Calculated properties

Q: What does rev-vdW-DF2 give for the elementary step MoO2Br2* → MoO2Br* + Br* on Si-covered Mo(110) with 10.7 preadsorbed Si atoms per nm² (A = 1.12 nm²) (remark: this method missed its lab check on clean surfaces' barriers; no saddle, as the path falls straight to the products; the top lies below the separated reactants or products)?
A: The E_max of the proposed path vs. gas-phase reactant is -2.41 eV.